First-principles data

We ran r2SCAN molecular dynamics on one impact of a neutral 8 eV He atom on clean W(100) (incident along the normal, on a line that passes 1.63 Å from W at the top and 1.06 Å from W 1.5 Å below the top, slab at 0 K) (remark: one trajectory, not a mean) and found that its kinetic energy of the retained atoms at the end of the 125 fs run is 0.50 eV, its net potential energy gained by the end of the 125 fs simulation is 0.40 eV and its cumulative energy removed by heat-bath damping at the end of the run (t = 125 fs) is 0.06 eV.

We ran r2SCAN molecular dynamics on one impact of a neutral 25 eV Ar atom on clean Ru(0001) (incident along the normal, aimed at a point 0.1 Å from the middle of the widest gap between the top atoms, on a line that passes 1.46 Å from Ru at the top and 1.58 Å from Ru at the top, slab at 0 K) (remark: one trajectory, not a mean) and found that its kinetic energy of the retained atoms at the end of the 207 fs run is 4.47 eV, its net potential energy gained by the end of the 207 fs simulation is 13.76 eV and its cumulative energy removed by heat-bath damping at the end of the run (t = 207 fs) is 3.62 eV.

We ran r2SCAN molecular dynamics on one impact of a neutral 14.3 eV Xe atom on clean Pt(111) (45° off-normal incidence, aimed along a line 1.30 Å from one top-layer Pt atom and 0.93 Å from another, substrate temperature 0 K) (remark: one trajectory, not a mean) and found that its kinetic energy of the retained atoms at the end of the 340 fs run is 2.74 eV, its net potential energy gained by the end of the 340 fs simulation is 1.92 eV and its cumulative energy removed by heat-bath damping at the end of the run (t = 340 fs) is 2.11 eV.

We ran r2SCAN molecular dynamics on one impact of a neutral 35 eV Ar atom on HfO2(-111) (monoclinic, clean surface) (incident along the normal, aimed at a point 0.1 Å from the highest atom, which is O, on a line that passes 0.10 Å from O at the top and 1.82 Å from Hf 0.9 Å below the top, slab at 0 K) (remark: one trajectory, not a mean) and found that its kinetic energy of the retained atoms at the end of the 295 fs run is 11.56 eV, its net potential energy gained by the end of the 295 fs simulation is 14.07 eV and its cumulative energy removed by heat-bath damping at the end of the run (t = 295 fs) is 9.21 eV.